Calculated properties

formula  case  functional  remark  (−/+) CTL above the VBM [eV]
N occupying the oxygen site in amorphous 2:1:2 In-Ga-Zn oxide  in place of an O atom that had two Ga neighbors at 1.78 and 1.91 Å and one In neighbor at 2.15 Å  r2SCAN  a learned potential made the glass; not checked against measurements, and a related check on crystals missed; one site in one model  0.99
amorphous indium gallium oxide (2:1 In:Ga) with one O replaced by N  site: O, original bond lengths: O–Ga 1.92 and 1.93 Å, O–In 2.12 and 2.17 Å  r2SCAN  a learned potential made the glass; not checked against measurements, and a related check on crystals missed; one site in one model  0.63